Task: estimate the SevenNet-0 (machine-learned potential) result for a neutral Sc-on-Ga antisite (site 2 of 2) in Sc4PdGa3 (P4/mmm) (32-atom cell, from the pure elements) (remark: doubtful: it relaxed to a cell whose proportions differ from the given one's by over 8%).
Answer: defect formation energy 1.0 eV

Q: What does PET-OMAD-S (machine-learned potential) give for a neutral missing chlorine atom in ordered CuI0.75Cl0.25 (P-43m) (pure-element reservoirs, 32-atom supercell)?
A: The defect formation energy is 2.3 eV.

Task: estimate the r²SCAN+rVV10 result for a neutral antimony-on-palladium antisite (12-fold site) in Pd6Sb2P (P31m) (pure-element reservoirs, 27-atom supercell).
Answer: defect formation energy 1.7 eV

Q: What does PBEsol+D3(BJ) give for a neutral missing silver atom in AgBGeO4 (I-4) (pure-element reservoirs, 28-atom supercell) (remark: doubtful: it includes the strain energy of another functional's geometry)?
A: The defect formation energy is 0.5 eV.

Task: estimate the r2SCAN meta-GGA result for a neutral missing platinum atom (site 5 of 5) in La2Pt8P (Cm) (pure-element reservoirs, 33-atom supercell).
Answer: defect formation energy 2.0 eV

Task: estimate the r²SCAN+rVV10 result for a neutral missing arsenic atom (site 4 of 4) in InGa6As4Sb3 (P1) (pure-element reservoirs, 28-atom supercell) (remark: doubtful).
Answer: defect formation energy 2.8 eV

Q: What does PET-MAD-S 1.6 (machine-learned potential) give for a neutral missing aluminum atom in RhPtAl2 (Cmmm) (pure-element reservoirs, 32-atom supercell)?
A: The defect formation energy is 1.8 eV.

Task: estimate the r2SCAN meta-GGA result for a neutral Ti-on-Pt antisite (site 1 of 2) in TiSnPt2Se8 (P3m1) (36-atom cell, from the pure elements) (remark: doubtful: it includes the strain energy of another functional's geometry).
Answer: defect formation energy -1.7 eV

Task: estimate the r²SCAN+D3(BJ)-ATM result for a neutral missing phosphorus atom (next to 1 Al and 3 In) in In5Al3P3As5 (Pm) (pure-element reservoirs, 32-atom supercell) (remark: doubtful: it includes the strain energy of another functional's geometry).
Answer: defect formation energy 2.9 eV

Q: What does MS1 give for a neutral niobium-on-tantalum antisite in Ta6Nb (R-3) (Ta-rich environment, 35 atoms per supercell) (remark: doubtful: it includes the strain energy of another functional's geometry)?
A: The defect formation energy is -0.1 eV.

Q: What does DFT (PBEsol) give for a neutral indium-on-scandium antisite (site 4 of 4) in YSc4InN6 (P3m1) (pure-element reservoirs, 36-atom supercell)?
A: The defect formation energy is 4.6 eV.

Task: estimate the DFT-LDA result for a neutral iodine-on-ruthenium antisite in ruthenium(III) iodide (RuI3) (P63/mcm) (I-rich environment, 24 atoms per supercell) (remark: doubtful: it includes the strain energy of another functional's geometry).
Answer: defect formation energy -1.1 eV

Task: estimate the optPBE-vdW result for a neutral Se vacancy (site 1 of 3) in Ti2Mo2S5Se3 (P3m1) (36-atom cell, from the pure elements) (remark: doubtful: it includes the strain energy of another functional's geometry).
Answer: defect formation energy 2.7 eV

Task: estimate the DFT (PBEsol) result for neutral interstitial nitrogen in AlB3N4 (P-43m) (pure-element reservoirs, 32-atom supercell).
Answer: defect formation energy 5.0 eV

Task: estimate the r2SCAN meta-GGA result for a neutral missing platinum atom in Rh3PtAl4 (P4/mmm) (pure-element reservoirs, 32-atom supercell).
Answer: defect formation energy 1.6 eV

Q: What does r2SCAN meta-GGA give for a neutral missing silver atom (site 8 of 8) in AuAg12In2Sn (P4mm) (pure-element reservoirs, 32-atom supercell)?
A: The defect formation energy is 0.6 eV.

Q: What does rVV10 give for a neutral missing arsenic atom (site 1 of 2) in AsTe2 (P21) (As-rich environment, 36 atoms per supercell)?
A: The defect formation energy is 1.0 eV.

Task: estimate the PET-OMAD-S (machine-learned potential) result for a neutral molybdenum-on-silicon antisite (next to 6 Co, 1 Mo and 6 Si) in MoCo3Si4 (R3) (pure-element reservoirs, 32-atom supercell).
Answer: defect formation energy 1.9 eV

Task: estimate the r2SCAN meta-GGA result for a neutral missing aluminum atom in LaYGa2Al2 (P-3m1) (pure-element reservoirs, 24-atom supercell).
Answer: defect formation energy 1.8 eV

Task: estimate the DFT (PBEsol) result for a neutral copper-on-zinc antisite (site 1 of 3) in MgLa2Cu3Zn4 (P-4m2) (pure-element reservoirs, 40-atom supercell).
Answer: defect formation energy 0.4 eV

Q: What does HSE06 hybrid DFT give for a neutral Ta-on-Na antisite in NaLiTa2S4 (P-3m1) (72-atom cell, from the pure elements) (remark: doubtful: it includes the strain energy of another functional's geometry)?
A: The defect formation energy is 4.6 eV.

Q: What does r2SCAN meta-GGA give for a neutral missing lanthanum atom (next to 7 Ga and 4 La) in La3Ga3Al (P-1) (pure-element reservoirs, 28-atom supercell)?
A: The defect formation energy is 2.7 eV.

Task: estimate the r2SCAN meta-GGA result for a neutral titanium-on-niobium antisite (site 2 of 2) in TiNb (I4/mmm) (Ti-rich environment, 32 atoms per supercell).
Answer: defect formation energy 0.1 eV

Q: What does DFT (PBEsol) give for a neutral missing tellurium atom (site 1 of 5) in Hg6SeTe5 (Pm) (pure-element reservoirs, 24-atom supercell)?
A: The defect formation energy is 1.3 eV.